Computed values

compound, space group, functional, result
O6Sr2TiZr, Fm-3m, "an optimally tuned hybrid (PBE-based, with a spin-orbit correction)", theoretical lowest direct band gap minus fundamental band gap from the optimally tuned hybrid 0.00 eV
NaBiTi2O6, Pmc21, "an optimally tuned hybrid (PBE-based, with a spin-orbit correction)", theoretical lowest direct band gap minus fundamental band gap from the optimally tuned hybrid 0.12 eV
demicheleite-(I) (BiSI), Pnma, "an optimally tuned hybrid (PBE-based, with a spin-orbit correction)", theoretical lowest direct band gap minus fundamental band gap from the optimally tuned hybrid 0.03 eV
Na2CdO2, Pna21, "an optimally tuned hybrid (PBE-based, with a spin-orbit correction)", theoretical lowest direct band gap minus fundamental band gap from the optimally tuned hybrid 0.00 eV
LiYSe2, R-3m, "an optimally tuned hybrid (PBE-based, with a spin-orbit correction)", theoretical lowest direct band gap minus fundamental band gap from the optimally tuned hybrid 1.37 eV
BaCS3, Pnma, "an optimally tuned hybrid (PBE-based, with a spin-orbit correction)", theoretical lowest direct band gap minus fundamental band gap from the optimally tuned hybrid 0.03 eV
YSiF7, P21, "an optimally tuned hybrid (PBE-based, with a spin-orbit correction)", theoretical lowest direct band gap minus fundamental band gap from the optimally tuned hybrid 0.00 eV
FeH5Mg2, I4/mmm, an optimally tuned hybrid (PBE-based), theoretical lowest direct band gap minus fundamental band gap from the optimally tuned hybrid 0.00 eV; tuned short-range Fock exchange fraction α 15.2 %; spatial spread of the Wannier orbital on which the hybrid functional is tuned 2.60 Å²
CaClO2Sb, P21/m, "an optimally tuned hybrid (PBE-based, with a spin-orbit correction)", theoretical lowest direct band gap minus fundamental band gap from the optimally tuned hybrid 0.50 eV
caesium selenide, Fm-3m, "an optimally tuned hybrid (PBE-based, with a spin-orbit correction)", theoretical lowest direct band gap minus fundamental band gap from the optimally tuned hybrid 0.57 eV
C2N2O2S2, C2/c, an optimally tuned hybrid (PBE-based), theoretical lowest direct band gap minus fundamental band gap from the optimally tuned hybrid 0.00 eV; tuned short-range Fock exchange fraction α 30.3 %; spatial spread of the Wannier orbital on which the hybrid functional is tuned 1.96 Å²
Li3NaO4Ti, Fmm2, an optimally tuned hybrid (PBE-based), theoretical lowest direct band gap minus fundamental band gap from the optimally tuned hybrid 0.36 eV; tuned short-range Fock exchange fraction α 28.4 %; spatial spread of the Wannier orbital on which the hybrid functional is tuned 1.02 Å²
AlN3SiSr, Cc, "an optimally tuned hybrid (PBE-based, with a spin-orbit correction)", theoretical lowest direct band gap minus fundamental band gap from the optimally tuned hybrid 0.13 eV
GeO2, Cmmm, "an optimally tuned hybrid (PBE-based, with a spin-orbit correction)", theoretical lowest direct band gap minus fundamental band gap from the optimally tuned hybrid 0.00 eV
Br2Cl2Cs2Sr, I4/mmm, "an optimally tuned hybrid (PBE-based, with a spin-orbit correction)", theoretical lowest direct band gap minus fundamental band gap from the optimally tuned hybrid 0.00 eV
KN3, P3121, an optimally tuned hybrid (PBE-based), theoretical lowest direct band gap minus fundamental band gap from the optimally tuned hybrid 0.09 eV; tuned short-range Fock exchange fraction α 43.1 %; spatial spread of the Wannier orbital on which the hybrid functional is tuned 2.37 Å²
KAgF2, I41/amd, "an optimally tuned hybrid (PBE-based, with a spin-orbit correction)", theoretical lowest direct band gap minus fundamental band gap from the optimally tuned hybrid 0.46 eV
Li2AgSb, F-43m, "an optimally tuned hybrid (PBE-based, with a spin-orbit correction)", theoretical lowest direct band gap minus fundamental band gap from the optimally tuned hybrid 0.00 eV
BaLi2O8W2, P-3, "an optimally tuned hybrid (PBE-based, with a spin-orbit correction)", theoretical lowest direct band gap minus fundamental band gap from the optimally tuned hybrid 0.00 eV
AgBr6KPd, R3, "an optimally tuned hybrid (PBE-based, with a spin-orbit correction)", theoretical lowest direct band gap minus fundamental band gap from the optimally tuned hybrid 0.15 eV
Bi2O5Se, Cmc21, "an optimally tuned hybrid (PBE-based, with a spin-orbit correction)", theoretical lowest direct band gap minus fundamental band gap from the optimally tuned hybrid 0.04 eV
AlLiPoTe, I212121, "an optimally tuned hybrid (PBE-based, with a spin-orbit correction)", theoretical lowest direct band gap minus fundamental band gap from the optimally tuned hybrid 0.00 eV
SrI2, P-3m1, "an optimally tuned hybrid (PBE-based, with a spin-orbit correction)", theoretical lowest direct band gap minus fundamental band gap from the optimally tuned hybrid 0.38 eV
LaOSe, Cmce, "an optimally tuned hybrid (PBE-based, with a spin-orbit correction)", theoretical lowest direct band gap minus fundamental band gap from the optimally tuned hybrid 0.90 eV
BaGeH3, C2/m, "an optimally tuned hybrid (PBE-based, with a spin-orbit correction)", theoretical lowest direct band gap minus fundamental band gap from the optimally tuned hybrid 0.22 eV
O3RaTi, Pm-3m, "an optimally tuned hybrid (PBE-based, with a spin-orbit correction)", theoretical lowest direct band gap minus fundamental band gap from the optimally tuned hybrid 0.00 eV
scheelite-type lead(II) molybdate, -, "an optimally tuned hybrid (PBE-based, with a spin-orbit correction)", theoretical lowest direct band gap minus fundamental band gap from the optimally tuned hybrid 0.16 eV
cadmium metatantalate, P-31m, "an optimally tuned hybrid (PBE-based, with a spin-orbit correction)", theoretical lowest direct band gap minus fundamental band gap from the optimally tuned hybrid 0.00 eV
Cd2GeSe4, I-4, "an optimally tuned hybrid (PBE-based, with a spin-orbit correction)", theoretical lowest direct band gap minus fundamental band gap from the optimally tuned hybrid 0.00 eV
Ca3Sc2Si3O12, Ia-3d, an optimally tuned hybrid (PBE-based), theoretical lowest direct band gap minus fundamental band gap from the optimally tuned hybrid 0.00 eV; tuned short-range Fock exchange fraction α 32.9 %; spatial spread of the Wannier orbital on which the hybrid functional is tuned 1.00 Å²
K3O3Tl, C2/m, "an optimally tuned hybrid (PBE-based, with a spin-orbit correction)", theoretical lowest direct band gap minus fundamental band gap from the optimally tuned hybrid 0.00 eV
lithium orthovanadate, P63mc, an optimally tuned hybrid (PBE-based), theoretical lowest direct band gap minus fundamental band gap from the optimally tuned hybrid 0.02 eV; tuned short-range Fock exchange fraction α 25.8 %; spatial spread of the Wannier orbital on which the hybrid functional is tuned 0.99 Å²